First-principles data

Task: estimate the r2SCAN+rVV10 result for the SnS monolayer (SnS structure type) (at +4% biaxial strain, uniform polarization reversal at fixed lattice, at the transition state) (remark: not checked against measurements).
Answer: shortest Sn-S distance (Sn with 5 neighbors) 2.54 Å and longest Sn-S distance (Sn with 5 neighbors) 3.45 Å